Calculated properties

[HSE06-D3(BJ)//r2SCAN+rVV10] β-ZrF4(100) with one added ZrF4 unit, reaction Zr* + 4 F* + 3 Zn(C2H5)2(g) → ZrF(C2H5)3(g) + 3 ZnF(C2H5)(g) at the added Zr atom (originally bonded to 6 F), 1.54 nm² cell (remark: r2SCAN+rVV10 missed its lab check on which materials etch): overall reaction energy per atom removed = 5.26 eV
[HSE06-D3(BJ)//r2SCAN+rVV10] YF₃(010), reaction Y* + 3 F* + 2 Ga(NMe2)3(g) → Y vacancy + YF(NMe2)2(g) + 2 GaF(NMe2)2(g) at a top Y atom (originally bonded to 8 F), 1.66 nm² cell (remark: r2SCAN+rVV10 missed its lab check on which materials etch): overall reaction energy per atom removed = 7.33 eV
[r2SCAN+rVV10] fluorinated (111) surface of cubic bixbyite In₂O₃, 3.4 F atoms/nm², reaction In* + 3 F* + 3 Si(CH3)3(OCH3)(g) → In vacancy + In(OCH3)3(g) + 3 SiF(CH3)3(g) at a top In atom (originally bonded to 3 O and 3 F), 1.78 nm² cell (remark: this method missed its lab check on which materials etch): overall reaction energy per atom removed = 6.08 eV
[HSE06-D3(BJ)//r2SCAN+rVV10] α-phase AlF₃(112̄0), reaction Al* + 3 F* + 2 H2(g) → Al vacancy + AlH2F(g) + 2 HF(g) at a top Al atom (originally bonded to 5 F), 1.39 nm² cell (remark: r2SCAN+rVV10 missed its lab check on which materials etch): overall reaction energy per atom removed = 7.02 eV
[rev-vdW-DF2//r2SCAN+rVV10] amorphous HfO₂ (6.7 F nm⁻²), reaction Hf* + 4 F* + 2 CO(g) → Hf vacancy + HfF4(CO)2(g) at a top Hf atom (originally bonded to 5 F and 1 O), 1.19 nm² cell (remark: not checked against measurements; one patch of a glass that a learned potential made; the surface is metastable, as it has a lower form): overall reaction energy per atom removed = 2.90 eV
[rev-vdW-DF2//r2SCAN+rVV10] CuCl₂(001), reaction Cu* + 2 Cl* + 2 pyridine(g) → Cu vacancy + CuCl2(py)2(g) (py = pyridine) at a top Cu atom (originally bonded to 4 Cl), 1.67 nm² cell (remark: not checked against measurements; a lower magnetic state may exist; its electronic state is in doubt): overall reaction energy per atom removed = 0.81 eV
[ωB97M-V//r2SCAN+rVV10] ZnF₂(110), reaction Zn* + 2 F* + 2 Si(CH3)3(OCH3)(g) → Zn vacancy + Zn(OCH3)2(g) + 2 SiF(CH3)3(g) at a top Zn atom (originally bonded to 5 F), 1.65 nm² cell (remark: r2SCAN+rVV10 missed its lab check on which materials etch): overall reaction energy per atom removed = 3.64 eV
[HSE06-D3(BJ)//r2SCAN+rVV10] fluorinated β-Ga₂O₃(010), θ(F) = 11.6 nm⁻², reaction Ga* + 3 F* + 2 SiCl4(g) → Ga vacancy + GaFCl2(g) + 2 SiFCl3(g) at a top Ga atom (originally bonded to 3 F and 2 O), 1.37 nm² cell (remark: r2SCAN+rVV10 missed its lab check on which materials etch; the surface is metastable, as it has a lower form): overall reaction energy per atom removed = 2.56 eV
[rev-vdW-DF2//r2SCAN+rVV10] bulk LiF (Fm-3m), etch reaction LiF(s) + 2 CO(g) → LiF(CO)2(g) (remark: only r2SCAN+rVV10 has a lab check's verdict): overall reaction energy per atom removed = 2.03 eV
[r2SCAN+rVV10] bulk crystalline HfF₄ (C2/c), etch reaction HfF4(s) + 3 HCOOH(g) → HfF(HCOO)3(g) + 3 HF(g): overall reaction energy per atom removed = 3.10 eV
[HSE06-D3(BJ)//r2SCAN+rVV10] bulk crystalline PbF₂ (Fm-3m), etch reaction PbF2(s) + 2 Hhfac(g) → Pb(hfac)2(g) + 2 HF(g) (remark: only r2SCAN+rVV10 has a lab check's verdict): overall reaction energy per atom removed = 1.71 eV
[RPBE//r2SCAN+rVV10] amorphous Al2O3 with 7.2 F per nm², reaction Al* + 3 F* + CH4(g) → Al vacancy + AlF2(CH3)(g) + HF(g) at a top Al atom (originally bonded to 2 O and 2 F), 1.11 nm² cell (remark: r2SCAN+rVV10 missed its lab check on which materials etch; one patch of a glass that a learned potential made; the surface is metastable, as it has a lower form): overall reaction energy per atom removed = 3.38 eV
[rev-vdW-DF2//r2SCAN+rVV10] bulk crystalline NiF₂ (P42/mnm), etch reaction NiF2(s) + Hacac(g) → NiF(acac)(g) + HF(g) (remark: only r2SCAN+rVV10 has a lab check's verdict): overall reaction energy per atom removed = 1.79 eV
[HSE06-D3(BJ)//r2SCAN+rVV10] bulk crystalline LaF₃ (P-3c1), etch reaction LaF3(s) + CH3SH(g) → LaF2(SCH3)(g) + HF(g) (remark: only r2SCAN+rVV10 has a lab check's verdict): overall reaction energy per atom removed = 5.28 eV
[ωB97M-V//r2SCAN+rVV10] InF3(01-12), reaction In* + 3 F* + 2 H(Me2amd)(g) → In vacancy + InF(Me2amd)2(g) + 2 HF(g) (Me2amd = N,N'-dimethylacetamidinate) at a top In atom (originally bonded to 6 F), 1.17 nm² cell (remark: r2SCAN+rVV10 missed its lab check on which materials etch): overall reaction energy per atom removed = 4.06 eV
[ωB97M-V//r2SCAN+rVV10] bulk crystalline ScF₃ (Pm-3m), etch reaction ScF3(s) + C2H6(g) → ScF2(C2H5)(g) + HF(g) (remark: only r2SCAN+rVV10 has a lab check's verdict): overall reaction energy per atom removed = 6.35 eV
[ωB97M-V//r2SCAN+rVV10] GaF₃(011̄2) (5-fold-coordinated site), reaction Ga* + 3 F* + Ga(NMe2)3(g) → Ga vacancy + GaF2(NMe2)(g) + GaF(NMe2)2(g) at a top Ga atom (originally bonded to 5 F), 2.01 nm² cell (remark: r2SCAN+rVV10 missed its lab check on which materials etch): overall reaction energy per atom removed = 4.06 eV
[rev-vdW-DF2//r2SCAN+rVV10] bulk crystalline LaCl₃ (P63/m), etch reaction LaCl3(s) + 2 CH4(g) → LaCl(CH3)2(g) + 2 HCl(g) (remark: only r2SCAN+rVV10 has a lab check's verdict): overall reaction energy per atom removed = 8.55 eV
[ωB97M-V//r2SCAN+rVV10] fluorinated wurtzite ZnO(101̄0) with 11.9 F/nm², reaction Zn* + 2 F* + H2(g) → Zn vacancy + ZnHF(g) + HF(g) at a top Zn atom (originally bonded to 4 F and 1 O), 1.34 nm² cell (remark: r2SCAN+rVV10 missed its lab check on which materials etch; the surface is metastable, as it has a lower form): overall reaction energy per atom removed = 2.86 eV
[RPBE//r2SCAN+rVV10] bulk Ir crystal (Fm-3m), etch reaction Ir(s) + Hhfac(g) → Ir(hfac)(g) + 0.5 H2(g) (remark: only r2SCAN+rVV10 has a lab check's verdict): overall reaction energy per atom removed = 4.80 eV
[HSE06-D3(BJ)//r2SCAN+rVV10] HfF₄(100) with a single HfF₄ unit added, reaction Hf* + 4 F* + Sn(acac)2(g) → HfF3(acac)(g) + SnF(acac)(g) at the added Hf atom (originally bonded to 6 F), 1.52 nm² cell (remark: r2SCAN+rVV10 missed its lab check on which materials etch): overall reaction energy per atom removed = 1.17 eV
[rev-vdW-DF2//r2SCAN+rVV10] adsorbate-free Y₂O₃(111) (bixbyite), reaction Y* + 3 HCl(g) + PMe3(g) → Y vacancy holding 3 H + YCl3(PMe3)(g) at a top Y atom (originally bonded to 5 O), 1.94 nm² cell (remark: not checked against measurements): overall reaction energy per atom removed = -1.50 eV
[HSE06-D3(BJ)//r2SCAN+rVV10] bulk crystalline MgF₂ (P42/mnm), etch reaction MgF2(s) + 2 Hacac(g) → Mg(acac)2(g) + 2 HF(g) (remark: only r2SCAN+rVV10 has a lab check's verdict): overall reaction energy per atom removed = 2.60 eV
[r2SCAN+rVV10] bulk crystalline NiCl₂ (R-3m), etch reaction NiCl2(s) + N2H4(g) → NiCl2(N2H4)(g): overall reaction energy per atom removed = 1.20 eV